crystal & case & functional & remark & E$_{a}$,rev (from the adsorbed products) [eV] \\
\hline
bare monoclinic HfO2(-111) & etch step *OH + *OH → *O + H2O(g) (H2O forming from OH and a neighbouring OH; once the site has reacted with 2 HF), 1.31 nm² cell & r2SCAN+rVV10 & not checked against measurements; a higher saddle may lie on the way; the initial surface may have a lower form; the reference surface relaxed to a lower form; the saddle covers only a later part of the step; the saddle covers only part of the step & 0.53 \\